Calculated properties

Task: estimate the r²SCAN result for cubic yttrium dodecaboride [Fm-3m].
Answer: product λ⟨ω²⟩ of EPC constant and mean square phonon frequency in r2SCAN, with any SOC correction 1097 meV² and r2SCAN logarithmically averaged phonon energy ħω_log, with the spin-orbit coupling correction if any 44.5 meV

Task: estimate the r²SCAN result for tetragonal Zr4GaP [P4/mcc].
Answer: product λ⟨ω²⟩ of EPC constant and mean square phonon frequency in r2SCAN, with any SOC correction 137 meV² and r2SCAN logarithmically averaged phonon energy ħω_log, with the spin-orbit coupling correction if any 18.4 meV

Task: estimate the Eliashberg theory (on r²SCAN's linear response, with PBEsol's spin-orbit correction) result for MgHf3N4 [Pm-3m].
Answer: product λ⟨ω²⟩ of EPC constant and mean square phonon frequency in r2SCAN, with any SOC correction 925 meV² and r2SCAN logarithmically averaged phonon energy ħω_log, with the spin-orbit coupling correction if any 28.0 meV

Q: What does r²SCAN give for hexagonal Ti5Ge3 [P63/mcm]?
A: The product λ⟨ω²⟩ of EPC constant and mean square phonon frequency in r2SCAN, with any SOC correction is 164 meV² and the logarithmic average phonon frequency ω_log is 21.6 meV.

Q: What does r²SCAN give for rhombohedral Sr2Mg16In [R3m]?
A: The product λ⟨ω²⟩ of EPC constant and mean square phonon frequency in r2SCAN, with any SOC correction is 102 meV² and the logarithmic average phonon frequency ω_log is 15.9 meV.

Q: What does r²SCAN give for tetragonal ScCu2 [I4/mmm]?
A: The product λ⟨ω²⟩ of EPC constant and mean square phonon frequency in r2SCAN, with any SOC correction is 91 meV² and the logarithmic average phonon frequency ω_log is 14.8 meV.

Q: What does Eliashberg theory (on r²SCAN's linear response, with PBEsol's spin-orbit correction) give for tetragonal WMo8 [I4/mmm]?
A: The product λ⟨ω²⟩ of EPC constant and mean square phonon frequency in r2SCAN, with any SOC correction is 226 meV² and the r2SCAN logarithmically averaged phonon energy ħω_log, with the spin-orbit coupling correction if any is 22.7 meV.

Q: What does r²SCAN give for SrPdIn2 [Cmcm]?
A: The product λ⟨ω²⟩ of EPC constant and mean square phonon frequency in r2SCAN, with any SOC correction is 45 meV², the r2SCAN logarithmically averaged phonon energy ħω_log, with the spin-orbit coupling correction if any is 9.3 meV and the thermodynamic critical field H_c at 0 K is 0 mT.

Q: What does r²SCAN give for Heusler ErCu2In?
A: The product λ⟨ω²⟩ of EPC constant and mean square phonon frequency in r2SCAN, with any SOC correction is 58 meV², the r2SCAN logarithmically averaged phonon energy ħω_log, with the spin-orbit coupling correction if any is 10.7 meV and the thermodynamic critical field H_c at 0 K is 0 mT.

Task: estimate the r²SCAN result for K2Mg5In3 [I4/mmm].
Answer: product λ⟨ω²⟩ of EPC constant and mean square phonon frequency in r2SCAN, with any SOC correction 63 meV², r2SCAN logarithmically averaged phonon energy ħω_log, with the spin-orbit coupling correction if any 10.3 meV and depairing current density J_d of the defect-free crystal 0.00 MA/cm²

Q: What does Eliashberg theory (on r²SCAN's linear response, with PBEsol's spin-orbit correction) give for Cu2HfGa [P63/mmc]?
A: The product λ⟨ω²⟩ of EPC constant and mean square phonon frequency in r2SCAN, with any SOC correction is 87 meV² and the r2SCAN logarithmically averaged phonon energy ħω_log, with the spin-orbit coupling correction if any is 12.4 meV.

Q: What does r²SCAN give for Sc3InN2 [P63/mmc]?
A: The product λ⟨ω²⟩ of EPC constant and mean square phonon frequency in r2SCAN, with any SOC correction is 358 meV² and the logarithmic average phonon frequency ω_log is 24.1 meV.

Task: estimate the Eliashberg theory (on r²SCAN's linear response, with PBEsol's spin-orbit correction) result for CsCl-type CaTl [Pm-3m].
Answer: product λ⟨ω²⟩ of EPC constant and mean square phonon frequency in r2SCAN, with any SOC correction 45 meV² and r2SCAN logarithmically averaged phonon energy ħω_log, with the spin-orbit coupling correction if any 6.4 meV

Task: estimate the r²SCAN result for hexagonal Pd2Ge [P-62m].
Answer: product λ⟨ω²⟩ of EPC constant and mean square phonon frequency in r2SCAN, with any SOC correction 55 meV² and logarithmic average phonon frequency ω_log 9.5 meV

Task: estimate the r²SCAN result for C49 TiSi2 [Cmcm].
Answer: product λ⟨ω²⟩ of EPC constant and mean square phonon frequency in r2SCAN, with any SOC correction 268 meV² and r2SCAN logarithmically averaged phonon energy ħω_log, with the spin-orbit coupling correction if any 32.2 meV

Q: What does Eliashberg theory (on r²SCAN's linear response, with PBEsol's spin-orbit correction) give for Ta2GaC MAX phase [P63/mmc]?
A: The product λ⟨ω²⟩ of EPC constant and mean square phonon frequency in r2SCAN, with any SOC correction is 510 meV² and the logarithmic average phonon frequency ω_log is 18.6 meV.